When Cs3KAg2P2 [No. 6] is calculated with SOGGA11, the m_e* is 0.46 m₀.
We ran PBEsol on Mg4Cd3O7 [No. 139] and found that its m_e* is 0.29 m₀.
When AgAlSiS4 [I-4] is calculated with r²SCAN, the m_e* is 0.36 m₀.
When ordered CdBr0.75Cl1.25 [No. 6] is calculated with HSE06+D3(BJ), the m_e* is 0.32 m₀.
When CsLiMgO2 [No. 12] is calculated with PBEsol, the m_e* is 0.38 m₀.
We ran BEEF-vdW on Mg2CuGaS4 [No. 121] and found that its m_e* is 0.23 m₀.
When CdMg5S5Se [No. 156] is calculated with r²SCAN, the m_e* is 0.30 m₀.
We ran HSE06 on Ge8S3SeTe4 [No. 166] and found that its m_e* is 0.09 m₀.
When Cd4HgSeTe4 [No. 44] is calculated with r²SCAN, the m_e* is 0.06 m₀.
We ran r²SCAN+SOC on Cd2Si2PSbAs2 [No. 5] and found that its m_e* is 0.12 m₀.
When AgCuCdGeSeS3 [P1] is calculated with SOGGA (remark: doubtful: the gap is so narrow that the bands may be inverted), the m_e* is 0.06 m₀.
When MgZrIrAl [No. 216] is calculated with r²SCAN, the m_e* is 1.25 m₀.